{"formula": "ordered Mo₀.₅W₀.₅Au₂", "sg": "Amm2, no. 38", "xc": "EAM (force field)", "energy of mixing ΔE_mix (reference states: MoAu₂ and WAu₂, both in space group Cmcm) [meV per atom]": 5.649}